Computed values

Compound, Space group, Functional, ΔHf [eV per atom]
orthorhombic Lu2Ba2O5, Ima2, r2SCAN meta-GGA, -3.4